W(110) with 0.9 Cl per nm² on its terrace, etch step *WO + *Cl → WOCl(g) (the W is an adatom, and takes Cl from the terrace), 1.13 nm² cell / rev-vdW-DF2//r2SCAN+rVV10 (remark: not checked against measurements; the open-shell product is less sure) / desorption energy of the gaseous product: 6.63 eV
a-SiO₂ with 4.1 OH/nm², reaction O-H* + O-Mn(EtCp)* → (O)2Mn* + EtCpH (later ligand exchange; following O-H* + Mn(EtCp)2 → O-Mn(EtCp)* + EtCpH; the grafted Mn is bonded to one O and one OH of the surface), lateral cell area of 1.45 nm² / r2SCAN+rVV10 (remark: not checked against measurements; one patch of a glass that a learned potential made; the reference surface isn't in its lowest form) / desorption energy of the gaseous product: 1.33 eV